1. α-cristobalite SiO2(101) surface with 4.9 single silanol groups per nm², band of the symmetric Ru-C stretch of CH bonded to two C and Ru (mixed with the skeletal bend at Ru bonded to seven C and O; one mode per cell) at the reacting site after the step O-H* + RuCpEt(CO)2 → O-Ru(C5H5)(CO)2* + C2H6, simulation cell of 1.6 nm²: r2SCAN+rVV10 (remark: not checked against measurements; the product may have lower forms; less sure, as it couples to atoms that were held) IR intensity per cell from the dynamic dipole normal to the surface 2.3 km/mol
2. triniobium aluminide (Nb3Al) in Pm-3n, rearranged configuration of N initially on the Nb site: PBEsol + defect scattering theory (remark: not checked against measurements; the lattice has imaginary phonons in one or more functionals; may not be converged with the cell's size; a host atom left its site as it relaxed; may depend on the cell's size) residual resistivity per atomic percent in the dilute limit 63.1 μΩ cm per at.%